First-principles data

## NaInSnF6 [P42nm]
r²SCAN results
number of 5p electrons per tin atom in filled states: 0.7
occupied Sn 5p band center relative to the valence band maximum: -4.42 eV
number of 2p electrons per fluorine atom in filled states: 5.6
occupied F 2p band center relative to the valence band maximum: -3.80 eV

## rhombohedral LaPt4GaAl2 [R-3m]
r²SCAN results
number of 5d electrons per lanthanum atom in filled states: 2.0
mean energy of the filled lanthanum 5d states measured from the Fermi level: -2.38 eV
number of 4f electrons per lanthanum atom in filled states: 0.2
mean energy of the filled lanthanum 4f states measured from the Fermi level: -1.88 eV
number of 5d electrons per platinum atom in filled states: 9.0
mean energy of the filled platinum 5d states measured from the Fermi level: -3.86 eV

## tetragonal SrCoIrB2 [I-4m2]
r²SCAN results
number of 3d electrons per cobalt atom in filled states: 7.9
mean energy of the filled cobalt 3d states measured from the Fermi level: -1.90 eV
number of 5d electrons per iridium atom in filled states: 7.9
mean energy of the filled iridium 5d states measured from the Fermi level: -4.28 eV
number of 2p electrons per boron atom in filled states: 2.6
mean energy of the filled boron 2p states measured from the Fermi level: -3.81 eV

## Li2FeScO4 [Imma]
r2SCAN+U results
number of 3d electrons per iron atom in filled states: 5.7
occupied Fe 3d band center relative to the valence band maximum: -5.68 eV
number of 3d electrons per scandium atom in filled states: 1.3
occupied Sc 3d band center relative to the valence band maximum: -3.02 eV
number of 2p electrons per oxygen atom in filled states: 5.2
occupied O 2p band center relative to the valence band maximum: -2.44 eV

## tetragonal Sc2FeCuC [P4/mmm]
r²SCAN results
number of 3d electrons per scandium atom in filled states: 1.9
mean energy of the filled scandium 3d states measured from the Fermi level: -2.03 eV
number of 3d electrons per iron atom in filled states: 6.7
mean energy of the filled iron 3d states measured from the Fermi level: -2.33 eV
number of 3d electrons per copper atom in filled states: 9.7
mean energy of the filled copper 3d states measured from the Fermi level: -2.85 eV

## orthorhombic La3Zn2Al3 [Cmcm]
r²SCAN results
number of 5d electrons per lanthanum atom in filled states: 2.3
mean energy of the filled lanthanum 5d states measured from the Fermi level: -1.85 eV
number of 4f electrons per lanthanum atom in filled states: 0.1
mean energy of the filled lanthanum 4f states measured from the Fermi level: -1.18 eV
number of 3d electrons per zinc atom in filled states: 9.9
mean energy of the filled zinc 3d states measured from the Fermi level: -7.28 eV

## monoclinic In7Sn3 [C2/m]
r²SCAN results
number of 5p electrons per tin atom in filled states: 2.5
mean energy of the filled tin 5p states measured from the Fermi level: -2.94 eV

## La2CoNiSn4 [Amm2]
r²SCAN results
number of 5d electrons per lanthanum atom in filled states: 2.2
mean energy of the filled lanthanum 5d states measured from the Fermi level: -2.34 eV
number of 4f electrons per lanthanum atom in filled states: 0.2
mean energy of the filled lanthanum 4f states measured from the Fermi level: -1.56 eV
number of 3d electrons per cobalt atom in filled states: 7.9
mean energy of the filled cobalt 3d states measured from the Fermi level: -1.92 eV

## Ca3Cu4Ga2 [C2/m]
r²SCAN results
number of 3d electrons per copper atom in filled states: 9.8
mean energy of the filled copper 3d states measured from the Fermi level: -3.01 eV
number of 4s electrons per gallium atom in filled states: 1.6
mean energy of the filled gallium 4s states measured from the Fermi level: -6.08 eV
number of 4p electrons per gallium atom in filled states: 3.0
mean energy of the filled gallium 4p states measured from the Fermi level: -2.15 eV

## CsMgUF6 [Imma]
r2SCAN+U results
number of 2p electrons per fluorine atom in filled states: 5.7
occupied F 2p band center relative to the valence band maximum: -6.41 eV

## tetragonal InGaSn5 [P4/mmm]
r²SCAN results
number of 4p electrons per gallium atom in filled states: 2.1
mean energy of the filled gallium 4p states measured from the Fermi level: -4.36 eV
number of 5s electrons per tin atom in filled states: 1.6
mean energy of the filled tin 5s states measured from the Fermi level: -6.48 eV
number of 5p electrons per tin atom in filled states: 2.2
mean energy of the filled tin 5p states measured from the Fermi level: -3.24 eV

## LaRh3Sb2 [C2/m]
r²SCAN results
number of 5s electrons per antimony atom in filled states: 1.4
mean energy of the filled antimony 5s states measured from the Fermi level: -10.33 eV
number of 5p electrons per antimony atom in filled states: 3.2
mean energy of the filled antimony 5p states measured from the Fermi level: -3.99 eV

## monoclinic Na2In3GaBr6 [C2/m]
r2SCAN+rVV10 results
number of 4p electrons per bromine atom in filled states: 5.5
occupied Br 4p band center relative to the valence band maximum: -2.96 eV

## tetragonal LaRh2SbP [P4/nmm]
r²SCAN results
number of 5s electrons per antimony atom in filled states: 1.5
mean energy of the filled antimony 5s states measured from the Fermi level: -10.26 eV
number of 5p electrons per antimony atom in filled states: 3.3
mean energy of the filled antimony 5p states measured from the Fermi level: -3.83 eV
number of 3p electrons per phosphorus atom in filled states: 3.5
mean energy of the filled phosphorus 3p states measured from the Fermi level: -4.11 eV

## tetragonal NbPt9Zn2 [P4/mmm]
r²SCAN results
number of 4d electrons per niobium atom in filled states: 4.1
mean energy of the filled niobium 4d states measured from the Fermi level: -3.85 eV
number of 5d electrons per platinum atom in filled states: 9.0
mean energy of the filled platinum 5d states measured from the Fermi level: -3.53 eV
number of 3d electrons per zinc atom in filled states: 10
mean energy of the filled zinc 3d states measured from the Fermi level: -7.04 eV

## orthorhombic Rb2TlAgCl4 [Cmcm]
r2SCAN+rVV10 results
number of 4p electrons per rubidium atom in filled states: 6.0
occupied Rb 4p band center relative to the valence band maximum: -8.87 eV
number of 6s electrons per thallium atom in filled states: 2.0
occupied Tl 6s band center relative to the valence band maximum: -3.23 eV
number of 6p electrons per thallium atom in filled states: 0.7
number of 4d electrons per silver atom in filled states: 9.9

## trigonal Ca3Pt9GeB2 [P-3m1]
r²SCAN results
number of 2p electrons per boron atom in filled states: 2.7
mean energy of the filled boron 2p states measured from the Fermi level: -5.18 eV

## triclinic Ag2PdGaF6 [P-1]
r²SCAN results
number of 4p electrons per gallium atom in filled states: 0.6
occupied Ga 4p band center relative to the valence band maximum: -6.08 eV
number of 2p electrons per fluorine atom in filled states: 5.6
occupied F 2p band center relative to the valence band maximum: -4.82 eV

## orthorhombic Rb2Ni2PtS4 [Fmmm]
r²SCAN results
number of 4p electrons per rubidium atom in filled states: 6.0
occupied Rb 4p band center relative to the valence band maximum: -11.52 eV
number of 3d electrons per nickel atom in filled states: 8.7
occupied Ni 3d band center relative to the valence band maximum: -1.37 eV
number of 5d electrons per platinum atom in filled states: 8.7
occupied Pt 5d band center relative to the valence band maximum: -2.91 eV

## La2GeTaN5 [Cmc21]
r²SCAN results
number of 5d electrons per lanthanum atom in filled states: 1.3
occupied La 5d band center relative to the valence band maximum: -2.43 eV
number of 4f electrons per lanthanum atom in filled states: 0.2
occupied La 4f band center relative to the valence band maximum: -1.54 eV
number of 4s electrons per germanium atom in filled states: 0.9
occupied Ge 4s band center relative to the valence band maximum: -9.40 eV

## orthorhombic AgInZrS4 [Imma]
r²SCAN results
number of 3p electrons per sulfur atom in filled states: 4.7
occupied S 3p band center relative to the valence band maximum: -2.59 eV

## FrAgO [I4/mmm]
r2SCAN+rVV10 results
number of 4d electrons per silver atom in filled states: 9.7
occupied Ag 4d band center relative to the valence band maximum: -3.50 eV
number of 2p electrons per oxygen atom in filled states: 5.2
occupied O 2p band center relative to the valence band maximum: -2.15 eV

## monoclinic Sc2PdGe [P21/m]
r²SCAN results
number of 4p electrons per germanium atom in filled states: 3.5
mean energy of the filled germanium 4p states measured from the Fermi level: -2.62 eV

## tetragonal TiNi12 [I4/mmm]
r²SCAN results
number of 3d electrons per titanium atom in filled states: 2.8
mean energy of the filled titanium 3d states measured from the Fermi level: -2.38 eV
number of 3d electrons per nickel atom in filled states: 8.8
mean energy of the filled nickel 3d states measured from the Fermi level: -2.23 eV